We ran ωB97X-D3(BJ) on the gas-phase protolysis Rh(MeCp)(chd) + CH3CH2OH → Rh(CH3CH2O)(chd) + MeCpH (MeCpH: 1-methylcyclopentadiene, chd: 1,3-cyclohexadiene) and found that its d(Rh–O) of the new bond in the first product is 1.89 Å, its MBO of the newly formed Rh–O bond in product 1 is 0.70, its first product's Hirshfeld charge on rhodium is 0.36 e, its interatomic distance R(H-C) of the newly created bond in the second product is 1.11 Å and its MBO of the newly formed H–C bond in product 2 is 0.92.
We ran ωB97X-D3(BJ) on the transition state of the gas-phase ligand exchange Rh(acac)(cod) + Al(CH3)2Cl → Rh(cod)Cl + Al(acac)(CH3)2 (singlet path, step 1 of 2; acac: acetylacetonate, cod: 1,5-cyclooctadiene) and found that its Rh-O internuclear distance for the bond broken in going from reactants to products is 2.11 Å, its Rh-O Mayer bond order (bond broken by the reaction) is 0.23, its Al-Cl internuclear distance for the bond broken in going from reactants to products is 2.21 Å, its Al-Cl Mayer bond order (bond broken by the reaction) is 0.89, its rhodium–chlorine distance for the bond that the reaction forms is 3.39 Å and its Rh-Cl Mayer bond order (bond formed by the reaction) is 0.11.